| Formula | System | Functional | Remark | Result |
|---|---|---|---|---|
| loss of one H atom from adsorbed N$_{2}$H$_{4}$ to the Mo(110) surface, leaving NH$_{2}$NH* and H*, at a CO precoverage of 12.5 per nm² | surface cell area 1.12 nm² | rev-vdW-DF2 | this method missed its lab check on clean surfaces' barriers; any barrier to entering the layer is left out | energy of the activated complex relative to the reactant in the gas phase -0.38 eV |
| La- and Cl-doped o-ZrO$_{2}$ (Pca2₁), La on 6.25% of cation sites and Cl on 3.12% of anion sites | no applied stress, one SQS realization with cell contents Zr$_{30}$La$_{2}$O$_{62}$Cl$_{2}$ | DFT-HSE06 | not checked against measurements | unit-cell parameter a 5.336 angstrom; lattice constant b 5.126 angstrom; c lattice parameter 5.150 angstrom |
| amorphous In-Ga-Zn oxide (In:Ga:Zn = 5:1:3) | O atom (bonded to 2 In and 2 Zn at 2.01 to 2.23 Å), defect-free, quenched sample 5 | DFT-r2SCAN | such values missed their lab check; a learned potential made the glass | ¹⁷O NMR quadrupolar coupling parameter C_Q 2.91 MHz; asymmetry parameter of the nuclear quadrupole interaction 0.37 |
| w-AlN | Hf replacing Al neighboring Y replacing Al, charge +1, atom: Hf with 5 N at 2.02 to 2.77 Å, part of the defect | r²SCAN ΔSCF | such values missed their lab check, which had only other elements; the frozen core may make Hf's shifts 10 to 20% too large | Hf 4f binding energy minus that of hafnium substituting for aluminum in charge state +1 -0.21 eV; Hf 4f initial-state CLS vs. Hf_Al (q = +1) -0.19 eV; final-state component of the Hf 4f CLS (vs. Hf_Al with q = +1) -0.02 eV |
| amorphous In-Zn-O with In:Zn = 2:1 | 11 O atoms (those within 4 Å of the defect) at an O vacancy (charge +2; the missing O was bonded to 4 In; nearest metals In at 2.3 Å, In at 2.4 Å, In at 2.5 Å, In at 2.8 Å and Zn at 3.4 Å) | DFT-r2SCAN | not checked against measurements; a learned potential made the glass; without the cell's charged background, about 0.2 eV higher per unit of positive charge | mean O 1s binding energy shift in the initial-state approximation, relative to the same atoms without the defect 0.29 eV |
| amorphous Ga-Zn-O with Ga:Zn = 1:2 | O atom (bonded to 1 Ga and 2 Zn; 2.94 Å from the defect) at an O vacancy holding two H (charge +2; as one H on metal and a hydroxyl; the missing O was bonded to 1 Ga and 3 Zn; nearest metals Ga at 1.7 Å, Zn at 2.3 Å, Zn at 2.8 Å, Zn at 3.0 Å and Zn at 3.4 Å) | DFT-r2SCAN | such values missed their lab check; a learned potential made the glass | ¹⁷O NMR quadrupolar coupling parameter C_Q 4.58 MHz; asymmetry parameter of the nuclear quadrupole interaction 0.20 |
| otherwise clean germanium(001)-2×1, strained by +1.5% in-plane | reaction PH2* → PH* + H* (decomposition of an adsorbed fragment; the group's H moves to a surface Ge atom that is two bonds from its site, and its P atom bonds to a surface Ge atom that is two bonds from its site) at the two atoms of one dimer (Ge-PH2 and Ge-H), 2.64 nm² surface cell | transition-state theory on rev-vdW-DF2//r²SCAN+rVV10 | r2SCAN+rVV10 missed its lab check on barriers; a state with two lone dangling bonds may have a lower, spin-polarized form; a structure isn't fully relaxed; its electronic state is in doubt; the path was followed in a higher electronic state | log10(k/s⁻¹) at 300 °C 0.8; log10(k/s⁻¹) at 400 °C 2.5; log10(k/s⁻¹) at 500 °C 3.9 |
| rutile GeO$_{2}$ | As replacing Ge neighboring Si replacing Ge, charge -1, atom: Si with 6 O at 1.74 to 1.87 Å, part of the defect | DFT-r2SCAN | - | ground-state q$_{Bader}$(Si) 3.25 e |
| amorphous indium gallium zinc oxide with an atomic ratio of In:Ga:Zn = 1:2:1 | O atom (bonded to 3 Ga; 3.88 Å from the defect) at an O vacancy holding two H (charge +2; as one H on metal and a hydroxyl; the missing O was bonded to 2 In, 1 Ga and 1 Zn; nearest metals Zn at 2.0 Å, In at 2.2 Å, In at 2.3 Å, Ga at 2.5 Å and In at 3.4 Å) | DFT-r2SCAN | not checked against measurements; a learned potential made the glass; without the cell's charged background, about 0.2 eV higher per unit of positive charge; with the core hole its sign may differ | initial-state O 1s core-level shift (CLS) from the mean O binding energy in the defect-free film 0.67 eV; ΔE$_{B}$(O 1s, initial state) with respect to the same site in the defect-free cell 0.13 eV |
| amorphous Ga-Zn-O with Ga:Zn = 1:1 | O atom (bonded to 2 Ga and 1 Zn at 1.81 to 1.97 Å), quenched structure 5, no defects | HSE06 on r²SCAN geometries | such values missed their lab check; a learned potential made the glass | ¹⁷O NMR quadrupolar coupling parameter C_Q 4.12 MHz |
| corundum (Al$_{2}$O$_{3}$) | Ga replacing Al neighboring interstitial O, lowest-energy configuration for each charge state | DFT-HSE06 | not checked against measurements | defect relaxation volume for q = 0 10.6 Å^3; dE_f/dε for biaxial strain in the (001) plane, tension positive, q = 0 -318 meV/%; lowest slope of formation energy vs. tensile strain among defect orientations, uniaxial stress along [100], charge 0 -145 meV/%; maximum ∂E$_{form}$/∂ε over orientations, uniaxial tension along [100] with lateral relaxation, charge state 0 -71 meV/% |
| bare (101)-oriented anatase TiO$_{2}$ substrate | ordered monolayer of the carboxylic acid C12H24O3 (R-COOH → RCOO* + H*, R = 11-hydroxyundecyl, H* on a surface anion), packing density 5.17 molecules/nm², 2 per supercell | BEEF-vdW on rev-vdW-DF2 geometries | this kind of calculation missed its lab check; such changes were mostly too negative | vacuum level shift ΔE$_{vac}$ on coating, excluding band bending 0.00 eV |